First-principles data

A regular Si-Si bond with added 2 F (charge 0; 1.1 Å into the Si from the interface; nearest its centre are Si at 1.3 Å, O at 1.5 Å and F at 1.5 Å) in a stack of SiO$_{2}$ film on the Si(001) substrate in model 2 was studied in PBEsol on HSE06 geometries (remark: atoms' shifts narrowly missed their lab check; one small model of the interface), where its initial-state Si 2p binding-energy shift caused by the defect (one atom 1.3 Å from the defect's centre) equals 0.39 eV, its initial-state O 1s binding-energy shift caused by the defect (one atom 1.5 Å from the defect's centre) equals -0.09 eV, its initial-state O 1s binding-energy shift caused by the defect (one atom 1.7 Å from the defect's centre) equals 0.05 eV, its initial-state Si 2p binding-energy shift caused by the defect (one atom 2.7 Å from the defect's centre) equals 0.45 eV, its initial-state Si 2p binding-energy shift caused by the defect (one atom 2.8 Å from the defect's centre) equals 0.09 eV and its initial-state Si 2p binding-energy shift caused by the defect (one atom 2.9 Å from the defect's centre) equals 0.11 eV. Within HSE06-D3(BJ)//r²SCAN+rVV10, the ligand transfer Cl* + Al(CH3)3 → CH3* + AlCl(CH3)2, which hands CH3 to a top Mg atom (originally bonded to 5 Cl) on (10$\bar{1}$4) facet of MgCl$_{2}$ (1.56 nm² supercell) (remark: not checked against measurements) is found to have an adsorption energy before reaction (negative if bound) of -1.20 eV and a reaction energy (from the separated reactants to the separated products) of 0.92 eV. Within DD-r²SCAN, a Zn-on-Ga antisite defect next to a Ga-on-Zn antisite defect in InGaZnO$_{4}$ [P2/m] (ordered cations, ground-state configuration in each charge state) (remark: not checked against measurements) is found to have a relaxation volume (charge 0) of 0.4 Å³, a slope of the formation energy with tensile biaxial strain in the (001) plane (charge 0) of 10 meV/% and a slope of the formation energy with tensile strain under uniaxial stress along [100] (charge 0) of 18 meV/%. Within optB88-vdW//rev-vdW-DF2, the reaction CH2C(O)CHC(C)O* + O* → CH2C(O)CC(C)O* + OH* on Mo(321) (remark: not checked against measurements) is found to have a reaction energy (each species adsorbed separately) of 0.90 eV. Within r2SCAN meta-GGA, SnO$_{2}$ (P42/mnm) at a substitutional W doping level of 8.6×10²⁰/cm³ (3.12% of Sn positions) (periodic dopants in charge state q = 0, undoped lattice parameters from r2SCAN, w/o SOC) (remark: the same calculation in HSE06 missed its lab check; the Fermi level is uncertain) is found to have a Fermi level above the valence band edge of 2.939 eV and a rise of the absorption edge of 1.316 eV. Interstitial N at the 1/2⟨110⟩ edge dislocation in Al [Fm-3m] (Burgers vector 1/2⟨110⟩, line along ⟨112⟩, glide plane (111), one defect per 9.8 Å of line) was studied in DFT (PBEsol) (remark: the same calculation in r2SCAN missed its lab check), where its binding energy to the dislocation (positive if they attract) equals 0.34 eV. Within ωB97X-D3(BJ), gaseous WH2Cl2 (name: dichlorodihydridotungsten) is found to have a W-H distance (center to ligand) of 1.692 Å, a W-Cl distance (center to ligand) of 2.244 Å, a Cl-W-Cl angle of 121 degrees, a smallest Cl-W-H angle of 108 degrees, a largest Cl-W-H angle of 109 degrees and a H-W-H angle of 99 degrees. gaseous Rh(Me-amd)(C2H4)2 (name: (N,N'-dimethylacetamidinato)bis(ethylene)rhodium) was studied in ωB97M-V//ωB97X-D3(BJ), where its Rh 4d share of the orbital emptied by vertical ionization equals 82 %, its N 2p share of the orbital emptied by vertical ionization equals 6 %, its Rh 5s share of the orbital emptied by vertical ionization equals 6 % and its root-mean-square radius of the orbital emptied by vertical ionization equals 1.3 Å. Ti substituting for Al in 2H-AlN (ground-state configuration in each charge state) was studied in DD-r²SCAN (remark: not checked against measurements), where its lowest principal value of the elastic dipole (positive if it expands the crystal) (charge 0) equals 3.7 eV, its middle principal value of the elastic dipole (positive if it expands the crystal) (charge 0) equals 7.8 eV and its highest principal value of the elastic dipole (positive if it expands the crystal) (charge 0) equals 9.7 eV. Within HSE06//r²SCAN+rVV10, the reaction O(surface) + Br2(g) → 2 Br(surface) + 1/2 O2(g) on initially bare bixbyite In2O3(111), after replacing 1.7 O per nm² by 2 Br each (1.78 nm² cell) (remark: not checked against measurements) is found to have a mean reaction energy (from zero up to this coverage) of -1.51 eV. Within a collision-limit estimate on PBE0-D3(BJ), the gas-phase reaction MgCpI → MgCp + I (remark: not checked against measurements) is found to have a log10 of an upper bound on the high-pressure rate constant in s⁻¹ (200 °C) of -20.8, a log10 of an upper bound on the high-pressure rate constant in s⁻¹ (300 °C) of -14.3 and a log10 of an upper bound on the high-pressure rate constant in s⁻¹ (400 °C) of -9.7. The reaction H* + H* → H2(g) (recombinative desorption) at neighbouring atoms of two dimers in one row (Ge-H and Ge-H) on H-covered Si0.75Ge0.25(001)-2×1, strained to the lattice of Si (−1.0%) (2.36 nm² cell) was studied in HSE06-D3(BJ)//r²SCAN+rVV10 (remark: r2SCAN+rVV10 missed its lab check on barriers; one random arrangement of the alloy), where its activation barrier equals 1.73 eV, its reverse barrier (from the adsorbed products) equals 0.02 eV and its overall barrier (largest rise from any state to a later one, desorption included) equals 1.79 eV. Within r²SCAN on r²SCAN+rVV10 geometries, a surface O atom (bonded to 3 Zn, and to Ga of the adsorbate; level with the adsorbate-free surface's top heavy atom) beside the adsorbed product of the step O-H* + GaMe3 → O-GaMe2* + CH4 on hydroxyl-terminated wurtzite ZnO(0001) with bridging OH at a surface density of 5.6 nm⁻² (0.92 nm⁻² coverage) (remark: the slab has an unscreened polarization field; the product may have lower forms) is found to have a Bader charge of O (ground state) of -1.28 e and a Bader charge of O (with the core hole, counting its charge) of -0.81 e. ZrO$_{2}$, tetragonal, S.G. P42/nmc, 12.5% of cation sites occupied by Sn (zero stress, one Zr$_{28}$Sn$_{4}$O$_{64}$ special quasirandom structure (SQS)) was studied in DFT-LDA (remark: the same calculation in r2SCAN+rVV10 missed its lab check; functionals disagree widely), where its mean static permittivity (at fixed strain) equals 48.5, its lowest principal static permittivity (at fixed strain) equals 24.7, its middle principal static permittivity (at fixed strain) equals 57.1 and its highest principal static permittivity (at fixed strain) equals 63.7. SiH$_{2}$Br$_{2}$ on the Si-terminated C49-TiSi$_{2}$(021) surface (a < c < b) was studied in optB88-vdW//rev-vdW-DF2 (remark: the same calculation in rev-vdW-DF2 missed its lab check on binding energies; some starts fell apart, so it may be short-lived), where its harmonic free energy of adsorption at 10 Pa (200 °C) equals 0.75 eV, its harmonic free energy of adsorption at 10 Pa (300 °C) equals 0.99 eV and its harmonic free energy of adsorption at 10 Pa (400 °C) equals 1.23 eV. one Rh atom on free-standing monolayer GaSe with one Se vacancy in the upper face was studied in rev-vdW-DF2 on r²SCAN+rVV10 geometries (remark: the same calculation in r2SCAN+rVV10 missed its lab check), where its binding energy (at its deepest site, against the free atom, positive if bound) equals 6.68 eV, its energy relative to the free atom (at the transition state for passing through) equals -3.09 eV, its energy relative to an adatom on the pristine sheet (at its deepest site) equals -3.57 eV and its energy relative to an adatom on the pristine sheet (at the transition state for passing through) equals 0.02 eV.